Calculated properties

the reaction CCH2CH2CCCH2CHC* + O* → CCH2CH2CCCHCHC* + OH* on Ru(0001)
functional: harmonic transition-state theory on optB88-vdW//rev-vdW-DF2
remark: the same calculation in rev-vdW-DF2 missed its lab check on barriers
log10 of the forward rate constant in s⁻¹ (200 °C, per site at unit coverages): -2.9
log10 of the forward rate constant in s⁻¹ (300 °C, per site at unit coverages): -0.2
log10 of the forward rate constant in s⁻¹ (400 °C, per site at unit coverages): 1.8
log10 of the backward rate constant in s⁻¹ (300 °C, per site at unit coverages): 4.4

H-passivated Si(001)-(2×1), reaction Si3H8(g) + H* → SiH3* + Si2H6(g) (exchange with a surface group; the molecule's Si atom gives one of its own H atoms to the leaving group, and takes the surface's) at a surface Si atom, in-plane supercell area 2.36 nm²
functional: transition-state theory on ωB97M-V//r²SCAN+rVV10 with a CCSD(T) cluster correction
remark: not checked against measurements
log10 of the rate constant of crossing the barrier in s⁻¹ (from the adsorbed state, 800 °C): 3.3
log10 of the rate constant of crossing the barrier in s⁻¹ (from the adsorbed state, 1000 °C): 4.8

Cu2O(100) with a bridging OH density of 5.6 nm⁻², as a model of the native oxide on Cu, reaction [C2H5O]* + HfCl4 → Cl* + [C2H5O]HfCl3 at a full inhibitor layer of ethanol (bound by EtOH + OH* → C2H5O* + H2O; 5.6 per nm²), less one molecule per cell,, in-plane cell area 1.43 nm²
functional: r²SCAN+rVV10
remark: not checked against measurements; from a constrained structure, not a true saddle
transition-state energy (relative to the separated reactants): -0.27 eV
activation barrier (from the adsorbed state): 0.75 eV

amorphous Ga-Zn-O with Ga:Zn = 1:5, Zn atom (bonded to 4 O at 1.91 to 2.03 Å), pristine structure from quench run 1
functional: HSE06 on r²SCAN geometries
remark: such values missed their lab check; a learned potential made the glass
quadrupole coupling C_Q of ⁶⁷Zn: 14.2 MHz

a-InGaZnO4 cooled at a rate of 3 × 10¹² K/s, Zn atom (bonded to 4 O; 2.42 Å from the defect) at interstitial H (charge +1; as a hydroxyl; nearest metals Zn at 2.4 Å, Zn at 2.5 Å, In at 2.6 Å, In at 2.8 Å and Ga at 3.3 Å)
functional: LAK on r²SCAN geometries
remark: such values missed their lab check; a learned potential made the glass
quadrupole coupling C_Q of ⁶⁷Zn: 22.9 MHz

gaseous Cu(NMe2)⁺, doublet, cation of: (dimethylamido)copper
functional: ωB97X-D3(BJ)
remark: a structure keeps a stray imaginary mode
zero-point energy: 2.186 eV

isolated neutral Hf–Bi atom pair, putative electronic ground state
functional: scalar-relativistic r²SCAN
highest occupied orbital energy (1.6 Å apart): -4.43 eV
highest occupied orbital energy (1.8 Å apart): -4.17 eV
highest occupied orbital energy (2 Å apart): -4.43 eV
highest occupied orbital energy (2.2 Å apart): -4.53 eV
highest occupied orbital energy (2.4 Å apart): -4.62 eV

SiO2 on InGaZnO4 (both amorphous, model 2), O atom (bonded to 2 Si at 1.61 to 1.62 Å with an angle of 122°; 5.9 Å into the amorphous SiO2 from the interface) in a stack
functional: HSE06
remark: one small model of the interface
intrinsic-atomic-orbital (IAO) charge of O (ground state): -0.93 e

w-ZnO with Li at 8.33% of the metal sites and charge-balancing vacancies at 4.17% of the O sites, cell and ions relaxed to zero stress, single Zn44Li4O46 SQS cell
functional: LDA
remark: the same calculation in r2SCAN+rVV10 missed its lab check
optical permittivity perpendicular to c: 4.76
optical permittivity along c: 4.97

the reaction HMe-amd* → Me-amd* + H* on Al/Ni-terminated NiAl(110), HMe-amd: N,N'-dimethylacetamidine, Me-amd: N,N'-dimethylacetamidinate
functional: r²SCAN+rVV10//rev-vdW-DF2
remark: the same calculation in rev-vdW-DF2 missed its lab check
activation barrier from the adsorbed reactant: 0.63 eV
energy of the transition state relative to the gas-phase reactant: -0.94 eV

Σ37 (610)[001] symmetric tilt grain boundary in rock-salt MgO
functional: PBEsol
remark: not checked against measurements
grain boundary energy: 1.549 J/m²

monoclinic ZrO2 [P21/c], Tc_Zr, lowest formation energy configuration for each q
functional: r2SCAN
remark: the supercell may bias an open shell's anisotropy; not checked against measurements
lowest principal value of the elastic dipole (positive if it expands the crystal) (charge 0): -9.0 eV
middle principal value of the elastic dipole (positive if it expands the crystal) (charge 0): -1.3 eV
highest principal value of the elastic dipole (positive if it expands the crystal) (charge 0): 2.4 eV

carbon solute at the Σ5 (310)[001] coincidence-site-lattice symmetric tilt boundary in bcc molybdenum, most favorable interstitial site, 1 solute per 0.78 nm² of boundary
functional: r2SCAN
remark: this method missed its lab check
segregation energy from an interstitial site in bulk Mo (negative if bound): -2.31 eV

elementary step CH3CH2CHC* + * → CH3CHCHC* + H* on Mo3Si(110) with Si termination
functional: harmonic transition-state theory on RPBE//rev-vdW-DF2
log10 of the forward rate constant in s⁻¹ (200 °C): 0.5
log10 of the forward rate constant in s⁻¹ (300 °C): 2.6
log10 of the forward rate constant in s⁻¹ (400 °C): 4.1
log10 of the backward rate constant in s⁻¹ (300 °C, per site at unit coverages): 6.2

gas-phase fragmentation of GeH2(OH)2⁺ to H⁺ and neutral GeH(OH)2
functional: ωB97M-V//ωB97X-D3(BJ)
remark: not checked against measurements
dissociation energy at 0 K: 6.34 eV

reaction Ir(MeCp)(chd)* + O* → Ir(cyclo[CH2CHCHCHCHCH])(MeCp)* + OH* on Ir(111) precovered with 5.0 O per nm², 1.61 nm² cell, chd: 1,3-cyclohexadiene
functional: rev-vdW-DF2
remark: this method missed its lab check on clean surfaces' barriers
activation barrier from the separately adsorbed reactants: 1.13 eV

polar o-ZrO2 with 6.25% of the cations replaced by Ti, epitaxially strained to the (001) plane of the polar phase at 0% biaxial strain, in its own lowest-energy orientation, single Zr30Ti2O64 SQS
functional: PBEsol
remark: not checked against measurements
energy relative to the polar Pca21 film: 0.0 meV per formula unit

breakup of surface-bound COH into an adsorbed CO fragment and one hydrogen adatom on the scandium/silicon-terminated (010) face of ScSi (c the shortest axis, b the longest)
functional: rev-vdW-DF2
remark: the program warned about an electronic state
O-H distance in the transition state (breaking bond): 1.21 Å
magnitude of the transition state's imaginary frequency (rigid slab): 1327 cm-1
net Bader charge on the adsorbate in the transition state: -1.39 e
zero-point correction to the forward barrier: -0.15 eV

RuCl2(CO)3* + AlH3* -> RuCl(CO)3* + AlH3Cl* on Al-terminated RuAl (100)
functional: optB88-vdW//rev-vdW-DF2
remark: this method puts whole depositions too far uphill
reaction energy (each species adsorbed separately): -1.02 eV

2×2-reconstructed GaN(0001) surface with N adatoms and H coverage, neutral Zn atom on Ga's site, in-plane supercell area 1.05 nm²
functional: r²SCAN+rVV10
remark: the polar slab has an unscreened field
mean length of the Zn atom's bonds to the host (in the top atomic layer (a covered site)): 1.96 Å
mean length of the Zn atom's bonds to the host (in the third atomic layer): 2.11 Å
mean length of the Zn atom's bonds to the host (in the fifth atomic layer): 2.01 Å

ZnO, Cu_Zn-V_Zn associate, charge -1, spin 1, about Cs symmetry, nucleus: O with 1 Cu at 1.91 Å and 3 Zn at 2.01 to 2.03 Å, 1.91 Å from the atom with the most spin, mean of 2 alike
functional: HSE06
principal ¹⁷O hyperfine value (smallest in size): -7.72 MHz
principal ¹⁷O hyperfine value (middle in size): -10.7 MHz
principal ¹⁷O hyperfine value (largest in size): -60.5 MHz
core-polarization part of the isotropic ¹⁷O hyperfine coupling: 15.3 MHz

cluster of 2 Ni atoms on the clean (100) surface of distorted cubic TaN, minimum-energy configuration found, non-reacted with the surface
functional: PBEsol
remark: the same calculation in r2SCAN+rVV10 missed its lab check; a soft, vacancy-free slab, unlike the real crystal
binding energy per atom against isolated adatoms (positive if bound): 0.42 eV
energy to detach one atom as an isolated adatom: 0.84 eV
energy per atom relative to the bulk metal: 1.08 eV
binding energy per atom against free atoms (positive if bound): 4.38 eV

α-cristobalite SiO2(101) with 4.9 single silanols per nm², surface O atom (bonded to H and Si, and to Hf of the adsorbate; level with the adsorbate-free surface's top heavy atom) beside the adsorbed product of the step O-Hf(NEt2)3* + NH3 → O-Hf(NH2)(NEt2)2* + HNEt2 (earlier: Hf(NEt2)4 binds at O-H and loses NEt2 as HNEt2), coverage 0.61 per nm²
functional: r²SCAN on r²SCAN+rVV10 geometries
remark: the product may have lower forms
Bader charge of O (ground state): -1.50 e
Bader charge of O (with the core hole, counting its charge): -0.93 e

an extra Pb atom in organosilicate glass (SiCOH) with two methyl groups to three Si, charge +1, mean over cells
functional: PBEsol on r²SCAN geometries
remark: not checked against measurements; the glass is a bond-switching model
barrier to migrate 10 Å from its lowest site: 0.82 eV